Calculated properties

| Formula | Symmetry | Theory | Modulus of elasticity in shear [GPa] | E-modulus [GPa] |
|---|---|---|---|---|
| WB2 | R-3m | DFT (r2SCAN) | 257 | 610 |